Simulation summary

With r²SCAN+rVV10//rev-vdW-DF2, we obtain for the reaction Rh(MeCp)(chd)* → Rh(cyclo[CH2CHCHCHCHCH])(MeCp)* + H* on Rh(111) precovered with 1.3 (MeCp) per nm² (1.57 nm² cell, chd: 1,3-cyclohexadiene) (remark: the same calculation in rev-vdW-DF2 missed its lab check on clean surfaces' barriers; any barrier to entering the layer is left out; the slab's lower magnetic state isn't used) an E_a,app (from the gas-phase reactant) of -0.68 eV. Calculations on the reaction Mg* + 2 F* + 2 iPrOH(g) → Mg vacancy + Mg(OiPr)2(g) + 2 HF(g) at a top Mg atom (originally bonded to 5 F) on (110) MgF2 surface (cell area 1.58 nm²) with RPBE//r²SCAN+rVV10 (remark: r2SCAN+rVV10 missed its lab check on which materials etch) yield an overall ΔE per removed atom of 5.81 eV.